Simulation summary

| Compound | System | Method | Remark | Result |
|---|---|---|---|---|
| gaseous LaCl3(thf) | name: trichloro(tetrahydrofuran)lanthanum | G0W0@ωB97X-D3(BJ)//ωB97X-D3(BJ) | not checked against measurements | vertical ionization energy from occupied level 19 (counted from the HOMO, degenerate levels as one) 25.3 eV; vertical ionization energy from occupied level 20 (counted from the HOMO, degenerate levels as one) 26.0 eV; vertical ionization energy from occupied level 21 (counted from the HOMO, degenerate levels as one) 26.7 eV; vertical ionization energy from occupied level 22 (counted from the HOMO, degenerate levels as one) 26.7 eV; vertical ionization energy from occupied level 23 (counted from the HOMO, degenerate levels as one) 33.6 eV |
| gaseous WO2(OH)(OtBu) | name: (tert-butoxo)(hydroxo)dioxotungsten | G0W0@ωB97X-D3(BJ)//ωB97X-D3(BJ) | not checked against measurements | vertical ionization energy from occupied level 19 (counted from the HOMO, degenerate levels as one) 28.0 eV; vertical ionization energy from occupied level 20 (counted from the HOMO, degenerate levels as one) 31.3 eV |
| gaseous TaCl4(O2CH) | name: tetrachloro(formato)tantalum | G0W0@ωB97X-D3(BJ)//ωB97X-D3(BJ) | not checked against measurements | vertical ionization energy from occupied level 19 (counted from the HOMO, degenerate levels as one) 25.3 eV; vertical ionization energy from occupied level 20 (counted from the HOMO, degenerate levels as one) 31.8 eV; vertical ionization energy from occupied level 21 (counted from the HOMO, degenerate levels as one) 35.0 eV |
| gaseous Rh(PF3)4 | name: tetrakis(trifluorophosphine)rhodium | G0W0@ωB97X-D3(BJ)//ωB97X-D3(BJ) | not checked against measurements | vertical ionization energy from occupied level 19 (counted from the HOMO, degenerate levels as one) 38.5 eV; vertical ionization energy from occupied level 20 (counted from the HOMO, degenerate levels as one) 40.0 eV |